| formula | case | theory | remark | binding energy of the Ru 3d5/2 photoemission line (zero at the Fermi level, calibrated using one measured line) [eV] | Ru 3d5/2 core-level shift with respect to the substrate line [eV] | Ru 3d5/2 core-level shift excluding final-state screening, relative to the same line of the substrate [eV] | final-state relaxation term in BE(Ru 3d5/2) − BE(substrate Ru 3d5/2) [eV] |
|---|---|---|---|---|---|---|---|
| 0.25 ML O(hcp)/Ru(0001)-(2×2) | surface Ru atom (bonded to 9 Ru, and to C of the adsorbate; 1.1 Å below the adsorbate-free surface's top heavy atom) beside reacted CF2 (split into CF (on Ru) and F (on Ru)), at a coverage of 0.99/nm² | r2SCAN ΔSCF on r2SCAN+rVV10 geometries | its lab check passed, but had no case like this; other products may be lower | 279.62 | -0.38 | -0.33 | -0.05 |